* Au3 Mg1 Y2 (space group P-3m1): r2SCAN meta-GGA average interband dielectric loss factor ε″ over the 800–2500 nm band 37
* Ni2 Pt3 Sr1 (space group P6/mmm): r2SCAN meta-GGA average interband dielectric loss factor ε″ over the 800–2500 nm band 51
* Ba1 Ge2 Li1 (space group Pnma): r2SCAN meta-GGA average interband dielectric loss factor ε″ over the 800–2500 nm band 6.5
* Ge3 Hf3 Ta2 (space group P63/mcm): r2SCAN meta-GGA average interband dielectric loss factor ε″ over the 800–2500 nm band 30
* P2 Se3 Sn1 Y6 (space group C2/m): r2SCAN meta-GGA average interband dielectric loss factor ε″ over the 800–2500 nm band 7.0
* Fe1 Ru4 Ti3 (space group P4/mmm): r2SCAN meta-GGA average interband dielectric loss factor ε″ over the 800–2500 nm band 19
* Hf5ZrAl3 (space group P63/mcm): r2SCAN meta-GGA average interband dielectric loss factor ε″ over the 800–2500 nm band 24
* Ru4 Sn6 Sr1 (space group I-42m): r2SCAN meta-GGA average interband dielectric loss factor ε″ over the 800–2500 nm band 17
* Ca2 Ge3 Zn1 (space group Pmm2): r2SCAN meta-GGA average interband dielectric loss factor ε″ over the 800–2500 nm band 18
* N8 Ta1 Ti7 (space group Fm-3m): r2SCAN meta-GGA average interband dielectric loss factor ε″ over the 800–2500 nm band 9.9
* Ca6 Ir1 Pt1 (space group P-31c): r2SCAN meta-GGA average interband dielectric loss factor ε″ over the 800–2500 nm band 31
* TiAl (space group Pmma): r2SCAN meta-GGA average interband dielectric loss factor ε″ over the 800–2500 nm band 34
* As1 Au1 Sc4 Se2 (space group P2/m): r2SCAN meta-GGA average interband dielectric loss factor ε″ over the 800–2500 nm band 22
* Hf2 Mg1 Rh4 Zr1 (space group R-3m): r2SCAN meta-GGA average interband dielectric loss factor ε″ over the 800–2500 nm band 20
* Ag1 Al2 Ni3 Zr2 (space group P3m1): r2SCAN meta-GGA average interband dielectric loss factor ε″ over the 800–2500 nm band 26
* Ge5 Ir2 (space group C2/c): r2SCAN meta-GGA average interband dielectric loss factor ε″ over the 800–2500 nm band 27